Task: estimate the r²SCAN+U result for monoclinic Cr3 Ga1 Li4 O8 (P2/m, no. 10).
Answer: largest atomic moment 2.43 μB, magnetisation 0.00 T and lead of parallel spins over the best other order -33 meV per magnetic atom

Q: What does r²SCAN+U give for monoclinic Ca3 Mn2 O5 (C2/m, no. 12)?
A: The largest atomic moment is 4.30 μB, the magnetisation is 0.00 T and the lead of parallel spins over the best other order is -14 meV per magnetic atom.

Q: What does r²SCAN+U give for trigonal F6 Li1 Ni2 (P312, no. 149)?
A: The largest atomic moment is 2.22 μB and the magnetisation is 0.60 T.

Task: estimate the r²SCAN+U result for tetragonal Co1 Ho2 O14 Pa4 (P42/mnm, no. 136) (remark: 4f moments left out; the magnetic order is undecided).
Answer: largest atomic moment 2.68 μB and magnetisation 0.11 T

Task: estimate the r2SCAN result for YMn2Co3 (P6/mmm).
Answer: largest atomic moment 3.35 μB, magnetisation 1.44 T, size of the spin polarisation at Fermi level 52 % and lead of parallel spins over the best other order 96 meV per magnetic atom

Task: estimate the r2SCAN result for cubic Cr2 F6 Rb1 (Fm-3m, no. 225).
Answer: largest atomic moment 2.87 μB, magnetisation 0.64 T, size of the spin polarisation at Fermi level 100 % and lead of parallel spins over the best other order 12.3 meV per magnetic atom

Q: What does PBE give for orthorhombic Gd2 S3 (Pnma, no. 62)?
A: The largest atomic moment is 6.89 μB, the magnetisation is 0.00 T and the lead of parallel spins over the best other order is -7 meV per magnetic atom.

Q: What does PBE give for rhombohedral Co1 F6 Pt1 (R-3, no. 148)?
A: The largest atomic moment is 2.54 μB, the magnetisation is 0.33 T and the lead of parallel spins over the best other order is 4 meV per magnetic atom.

Q: What does r²SCAN+U give for orthorhombic F8 Mn3 V1 (Cmmm, no. 65)?
A: The largest atomic moment is 4.26 μB, the magnetisation is 0.15 T and the lead of parallel spins over the best other order is -13 meV per magnetic atom.

Q: What does r2SCAN give for orthorhombic Au4 Gd3 Ge4 (Immm, no. 71)?
A: The largest atomic moment is 7.13 μB, the magnetisation is 0.38 T, the size of the spin polarisation at Fermi level is 7 % and the lead of parallel spins over the best other order is 0.0 meV per magnetic atom.

Q: What does r²SCAN+U give for hexagonal K2 Mn1 O6 Te1 (P-6m2, no. 187)?
A: The largest atomic moment is 2.62 μB, the magnetisation is 0.00 T and the lead of parallel spins over the best other order is -35 meV per magnetic atom.

Q: What does r²SCAN+U give for monoclinic O12 Sn3 Sr4 V1 (P21/m, no. 11) (remark: the magnetic order is undecided)?
A: The largest atomic moment is 0.81 μB, the magnetisation is 0.05 T and the lead of parallel spins over the best other order is 0.0 meV per magnetic atom.

Q: What does r2SCAN give for rhombohedral Gd1 Rb1 Se2 (R-3m, no. 166)?
A: The largest atomic moment is 6.99 μB, the magnetisation is 0.00 T and the lead of parallel spins over the best other order is -2 meV per magnetic atom.

Task: estimate the r2SCAN result for monoclinic Ge1 Mn2 O6 (P21/c, no. 14).
Answer: largest atomic moment 2.41 μB, magnetisation 0.00 T and lead of parallel spins over the best other order -44.9 meV per magnetic atom

Task: estimate the r2SCAN result for LaScGe (Pnma).
Answer: largest atomic moment 0.54 μB, magnetisation 0.28 T, size of the spin polarisation at Fermi level 18 % and lead of parallel spins over the best other order 26 meV per magnetic atom

Q: What does r2SCAN give for trigonal Fe2 S6 Sn3 (P31m, no. 157)?
A: The largest atomic moment is 3.30 μB, the magnetisation is 0.00 T and the lead of parallel spins over the best other order is -441 meV per magnetic atom.